compound	system	functional	remark	open-circuit longitudinal sound velocity along the c axis [km s⁻¹]
wz-GaN:Mg,Zr with 8.33% Mg and 8.33% Zr as percentages of all cation sites	(0001) film, in-plane biaxial strain 0%, a single quasi-random Ga40Mg4Zr4N48 configuration	LDA	not checked against measurements	7.57
indium-doped wurtzite AlN (33.3% of cation sites)	(0001) film, in-plane biaxial strain -3%, a single quasi-random Al32In16N48 configuration	r2SCAN+rVV10	not checked against measurements	8.96
wurtzite Al0.67Sc0.33N with Ca on 8.33% of the cation sites and Hf on 8.33% of the cation sites	stress-free, one quasi-random Al24Sc16Hf4Ca4N48 cell	r2SCAN+rVV10	-	7.37
gadolinium-doped wurtzite GaN (33.3% of cation sites)	(0001) film, in-plane biaxial strain +3%, a single quasi-random Ga32Gd16N48 configuration	LDA	not checked against measurements	5.82
wz-Al0.67Sc0.33N:Ca,Si with 2.08% Ca and 2.08% Si as percentages of all cation sites	unstressed, disorder represented by a single Al30Sc16SiCaN48 quasirandom cell	PBEsol	-	8.46
wz-AlN:Zn,Si with 16.7% Zn and 16.7% Si as percentages of all cation sites	(0001) film, in-plane biaxial strain +1%, a single quasi-random Al32Zn8Si8N48 configuration	LDA	not checked against measurements	9.98
w-Al0.75Sc0.25N with 6.25% Zr and 2.08% compensating vacancies on the cation sublattice	(0001) film, in-plane biaxial strain 0%, a single quasi-random Al32Sc12Zr3N48 configuration	LDA	not checked against measurements	8.53
wurtzite AlN with Ca on 8.33% of the cation sites and Si on 8.33% of the cation sites	(0001) film at +1% biaxial strain, one quasi-random Al40Ca4Si4N48 cell	r2SCAN	not checked against measurements	10.30
wurtzite AlN with Zn on 25% of the cation sites and Sn on 25% of the cation sites	stress-free, one quasi-random Al24Zn12Sn12N48 cell	PBEsol	the gap is narrow, which makes responses unsure	7.86
indium-doped wurtzite GaN (8.33% of cation sites)	(0001) film, in-plane biaxial strain -1%, a single quasi-random Ga44In4N48 configuration	PBEsol	not checked against measurements	7.83
wurtzite Al0.83Sc0.17N with O on 12.5% of the anion sites and compensating vacancies on 4.17% of the cation sites	stress-free, one quasi-random Al38Sc8N42O6 cell	r2SCAN+rVV10	-	9.48
wurtzite Ga0.75Sc0.25N with La on 8.33% of the cation sites	stress-free, one quasi-random Ga32Sc12La4N48 cell	HSE06	not checked against measurements	6.81